Calculated properties

RPBE//PBE0-D3(BJ) gives the gas-phase reaction Rh2Cl2(CO)4 → Rh2Cl2(CO)3 + CO (remark: not checked against measurements) a molar reaction enthalpy at 298 K of 199.4 kJ mol⁻¹.

r²SCAN on HSE06 geometries predicts that Cl on C's site in C [Fd-3m] (charge -1, spin 1, about C2v symmetry, nucleus: C with 4 C at 1.48 to 1.56 Å, 1.48 Å from the atom with the most spin, mean of 4 alike) (remark: in a test radical the isotropic part was over 25% off the all-electron value) has a ¹³C Fermi contact term a of -12.4 MHz and a b(¹³C) (where A∥ = a + 2b) of 0.51 MHz.

LAK ΔSCF on r²SCAN geometries gives a metal with a share of the trapped electrons at an O vacancy holding one H (charge -1; with two electrons trapped on metals) in amorphous gallium zinc oxide with an atomic Ga:Zn ratio of 1:2 (remark: not checked against measurements; a learned potential made the glass; without the cell's charged background, about 0.2 eV higher per unit of positive charge; some sites may ionize in a larger cell; some sites include a lasting rearrangement of the glass; most sites are probably less stable than at charge +1) a ΔEB(Zn 2p) relative to the Zn average in the defect-free film (mean of 6 sites where the atom is Zn) of -0.13 eV, a minimum Zn 2p core-level shift (CLS) across 6 Zn sites, referenced to the mean Zn binding energy in the defect-free film of -0.69 eV and a ΔBE(Zn 2p) relative to the Zn mean in the defect-free film (max of 6 Zn sites) of 0.52 eV.

PBE0-D3(BJ) on r²SCAN+rVV10 geometries predicts that one HCl molecule in amorphous SiO2 (at one cell's lowest site, centred 3.35 Å from the nearest atom of the undisturbed glass, closest contact H to O 2.17 Å) (remark: not checked against measurements; a learned potential made the glass) has an incorporation energy E_inc (free-gas reference, negative means bound) of -0.41 eV.

r²SCAN ΔSCF gives an In atom (neighbours O at 2.05, 2.06 and 2.21 Å; H at 1.73 Å; nearest metal Ga at 3.05 Å; 1.73 Å from the defect) at interstitial H (charge -1; as H on metal; nearest metals In at 1.7 Å, Zn at 1.9 Å, Ga at 2.3 Å, Ga at 2.9 Å and In at 3.3 Å) in amorphous phase of In-Ga-Zn-O with 1:3:2 cation stoichiometry (remark: not checked against measurements; a learned potential made the glass; usually not the lowest form at this charge; without the cell's charged background, about 0.2 eV higher per unit of positive charge) a XPS chemical shift ΔEb of the In 3d level relative to its mean in the defect-free film of 0.19 eV.

optB88-vdW//rev-vdW-DF2 gives SiH₃Cl on the mixed cobalt/silicon-terminated CoSi₂ (110) surface (remark: the same calculation in rev-vdW-DF2 missed its lab check on binding energies; some starts fell apart, so it may be short-lived) a harmonic free energy of adsorption at 10 Pa and 200 °C of 0.64 eV, a harmonic free energy of adsorption at 10 Pa and 300 °C of 0.85 eV and a harmonic free energy of adsorption at 10 Pa and 400 °C of 1.07 eV.

transition-state theory on r²SCAN+rVV10 predicts that the reaction [C5HF6O2]* + MoCl5 → Cl* + [C5HF6O2]MoCl4* at a full inhibitor layer of hexafluoroacetylacetone (enol) (bound by Hhfac + OH* → C5HO2F6* + H2O; 2.7 per nm²) on amorphous Al₂O₃ with 7.2×10¹⁴ OH/cm² (surface cell area 1.11 nm², p = 10 Pa) (remark: not checked against measurements; from a constrained structure, not a true saddle; one patch of a glass that a learned potential made; the slab has a lower form; with estimated vibrations) has a log10(ν / s⁻¹) of the reaction out of the adsorbed state at 400 °C of 10.3 and a log10 of the forward rate constant from the adsorbed state (s⁻¹) at 400 °C of -16.1.

r²SCAN predicts that an O atom (bonded to 2 In and 2 Ga; 3.66 Å from the defect) at an O vacancy (charge +2; the missing O was bonded to 2 In and 1 Zn; nearest metals In at 2.2 Å, In at 2.4 Å, Zn at 2.6 Å, Zn at 3.7 Å and Zn at 3.7 Å) in reduced-density amorphous InGaZnO₄ (ρ = 5.53 g cm⁻³) (remark: not checked against measurements; a learned potential made the glass; without the cell's charged background, about 0.2 eV higher per unit of positive charge; with the core hole its sign may differ) has an initial-state O 1s binding energy relative to the average for oxygen in the defect-free film of 0.65 eV and an initial-state chemical shift of the O 1s XPS binding energy from the same atom's defect-free value of 0.05 eV.